Calculated properties

| Crystal | Symmetry | Case | Method | Remark | Result |
|---|---|---|---|---|---|
| isolated neutral Zr–Rh diatomic system | - | lowest electronic state found, head-on collision, by centre-of-mass energy | scalar-relativistic MP2 | not checked against measurements | distance of closest approach (at 100 eV) 1.111 Å; distance of closest approach (at 300 eV) 0.904 Å; distance of closest approach (at 1000 eV) 0.675 Å; distance of closest approach (at 3000 eV) 0.478 Å |
| reaction Ru(chd)(CO)3(g) + 3 N2O(g) → Ru(s) + C6H6(g) + 3 CO2(g) + H2(g) + 3 N2(g) | - | chd: 1,3-cyclohexadiene | ωB97M(2) with measured sublimation enthalpies | the same calculation in ωB97M-V missed its lab check | reaction enthalpy at 298 K -9.37 eV |
| SiCl4 adsorbed on GaN(10-10), with one F on each top Ga and one H on each top N | - | coverage 1.01 per nm², intact | ωB97M-V//r²SCAN+rVV10 | not checked against measurements; at best metastable, as a reacted form is lower in r2SCAN+rVV10 | adsorption energy (negative if bound) -0.54 eV |
| Al(CH2CHCH2)(C2H5)(ads) → Al(C2H5)(ads) + CH2CHCH2(ads) on mixed-terminated (Al/Ir) IrAl(110) | - | - | RPBE//rev-vdW-DF2 | this method puts whole depositions too far uphill | reaction energy (each species adsorbed separately) -0.68 eV |
| amorphous Ta2O5 surface with an OH density of 4.7 nm⁻² | - | reaction O-H* + HfCpCl3 → O-HfCl3* + CpH (HfCpCl3 = trichloro(cyclopentadienyl)hafnium), 1.27 nm² cell | r²SCAN+rVV10 | this method missed its lab check on barriers; includes a surface proton's move; one patch of a glass that a learned potential made; other bonds change too; the slab has a lower form | activation barrier (from the adsorbed state) 1.36 eV |
| InGaZnO4 in a low-density amorphous state at 5.53 g/cm³ | - | O atom (bonded to 1 In, 1 Ga and 2 Zn; 2.73 Å from the defect) at interstitial H (charge -1; as H on metal; nearest metals In at 2.0 Å, In at 2.0 Å, Zn at 2.4 Å, Zn at 2.9 Å and In at 3.1 Å) | LAK on r²SCAN geometries | such values missed their lab check; a learned potential made the glass; usually not the lowest form at this charge | quadrupole coupling C_Q of ¹⁷O -2.53 MHz |
| cubic LaIrSi | #198 | r2SCAN structure | HSE06 + Boltzmann transport with a constant mean free path | the same calculation in r2SCAN missed its lab check | apparent carrier density from the size of the mean Hall coefficient at 295 K 0.682 ×10²² cm⁻³; Hall mobility at 295 K per nm of mean free path 2.64 cm²/(V s) |
| clean W(110) | - | reaction AlMe3 → AlMe2* + Me* (AlMe3 = trimethylaluminium) at a full inhibitor layer of aniline (bound by aniline → C6H6N* + ½ H2; 2.0 per nm²), less one molecule per cell,, 1.48 nm² cell, gas at 10 Pa | transition-state theory on optB88-vdW//r²SCAN+rVV10 | not checked against measurements; with estimated vibrations | log10 of the net rate per site in s⁻¹, ignoring competing reactions (150 °C) 4.3; log10 of the net rate per site in s⁻¹, ignoring competing reactions (250 °C) 3.7; log10 of the net rate per site in s⁻¹, ignoring competing reactions (350 °C) 2.9 |